r2SCAN+rVV10//rev-vdW-DF2 gives (CH3)3CNH2 adsorbed on Ir(111) (remark: the same calculation in rev-vdW-DF2 missed its lab check on binding energies) a harmonic free energy of adsorption at 10 Pa (200 °C) of -0.48 eV, a harmonic free energy of adsorption at 10 Pa (300 °C) of -0.21 eV and a harmonic free energy of adsorption at 10 Pa (400 °C) of 0.06 eV.
LAK on r2SCAN geometries predicts that an O atom (bonded to 2 Ga and 1 Zn; to 1 In, 2 Ga and 1 Zn without the defect; 3.00 Å from the defect) at interstitial H (charge +1; as a hydroxyl; nearest metals Ga at 2.5 Å, In at 2.6 Å, In at 2.7 Å, In at 2.9 Å and Ga at 2.9 Å) in non-crystalline InGaZnO4 (remark: such values missed their lab check; a learned potential made the glass; includes a lasting rearrangement of the glass) has a quadrupole coupling C_Q of ¹⁷O of 4.21 MHz.
HSE06-D3(BJ)//r2SCAN+rVV10 gives the reaction N-[C3H7Cl2Si]* + MoCl5 → N-MoCl4* + [C3H7Cl2Si]Cl at a full inhibitor layer of trichloro(propyl)silane (bound by Si(nPr)Cl3 + H* → SiC3H7Cl2* + HCl; 2.6 per nm²), less one molecule per cell, on a-Si3N4 with 4.3 NH2/nm² and 4.3 NH/nm² (1.16 nm² supercell) (remark: not checked against measurements; its edge-sharing tetrahedra may be unusually reactive; one patch of a glass that a learned potential made; the separated products may be too high; the slab has a lower form) a reaction energy (from the separated reactants to the separated products) of -1.99 eV.
HSE06 on r2SCAN geometries gives a Zn atom (bonded to 3 O; to 4 O without the defect; 2.50 Å from the defect) at an O vacancy (charge 0; the missing O was bonded to 1 Ga and 3 Zn; nearest metals Ga at 1.6 Å, Zn at 1.8 Å, Zn at 2.5 Å, Zn at 2.7 Å and Ga at 3.6 Å) in amorphous Ga-Zn-O with Ga:Zn = 1:1 (remark: such values missed their lab check; a learned potential made the glass) a quadrupole coupling C_Q of ⁶⁷Zn of 46.8 MHz.
ωB97X-D3(BJ) gives gaseous ZrCpF3⁺ (doublet, cation of: (cyclopentadienyl)trifluorozirconium) a shortest Zr-C distance (center to ligand) of 2.603 Å, a longest Zr-C distance (center to ligand) of 2.658 Å, a Zr-F distance (center to ligand) of 1.877 Å, a smallest Cp-Zr-F angle of 106 degrees, a largest Cp-Zr-F angle of 113 degrees and a smallest F-Zr-F angle of 109 degrees.
LAK + Boltzmann transport with a constant mean free path gives Y3PbC (Pm-3m) (r2SCAN-relaxed structure) (remark: the same calculation in r2SCAN missed its lab check) an ordinary weak-field Hall coefficient at 295 K (negative if electron-like) of -7.73 ×10⁻¹⁰ m³/C.
LAK on r2SCAN geometries gives GaN (P63mc) with S on 2.78% of the N sites (1.2×10²¹ cm⁻³) (periodic array of neutral dopants, at the undoped r2SCAN lattice, no spin-orbit coupling) (remark: not checked against measurements) a number of free electrons per dopant of 1.
r2SCAN predicts that substitutional Ti solute on the Al site at the (0001) growth fault (I1) in aluminium nitride (AlN) (P63mc) (in the q = +1 charge state) (remark: not checked against measurements) has a segregation energy (on the site nearest the fault plane, negative if bound, from the side of the polar fault on which the guest's energy is lower) of 0.052 eV and a segregation energy (on the lowest site near the fault, negative if bound, from the side of the polar fault on which the guest's energy is lower) of 0.010 eV.
HSE06 ΔSCF on r2SCAN+rVV10 geometries gives an O atom (bonded to P and 2 In of the surface) of reacted O3 (split into 3 × O (on In and P)) on clean InP(110) surface (coverage 0.68 × 10¹⁴ cm⁻²) (remark: its lab check passed, but had no case like this; other products may be lower) a core-level O 1s binding energy (from the vacuum level of the adsorbate-free surface, calibrated to one measured line) of 535.63 eV.
ωB97M-V//r2SCAN+rVV10 predicts that the reaction O-H* + Ru(EtCp)2 → O-Ru(EtCp)* + EtCpH (Ru(EtCp)2 = bis(ethylcyclopentadienyl)ruthenium) at a full inhibitor layer of (dimethylamino)trimethylsilane (bound by SiMe3(NMe2) + H* → SiC3H9* + C2H7N; 2.7 per nm²), less one molecule per cell, on amorphous Al2O3 surface with an OH density of 7.2 nm⁻² (1.11 nm² supercell) (remark: not checked against measurements; an unconfirmed saddle; one patch of a glass that a learned potential made; the slab has a lower form) has a transition-state energy (relative to the separated reactants) of 2.16 eV, an activation barrier (from the adsorbed state) of 3.23 eV and a shift of the transition-state energy by the inhibitor (inhibited less uninhibited surface, each at its best site) of 1.13 eV.
rev-vdW-DF2 gives tetramethylethylenediamine adsorbed on bare Cu(111) (intact molecule, surface coverage 0.67 nm^-2) (remark: the same calculation in r2SCAN+rVV10 missed its lab check) an adsorption energy (negative if bound) of -1.23 eV.
r2SCAN ΔSCF on r2SCAN+rVV10 geometries gives a C atom (bonded to 3 H and C; one of 2 alike) of intact adsorbed acetylacetone (enol) on clean GaAs(110) surface (coverage 0.74 × 10¹⁴ cm⁻²) (remark: its lab check passed, but had no case like this) a core-level C 1s binding energy (from the vacuum level of the adsorbate-free surface, calibrated to one measured line) of 290.44 eV.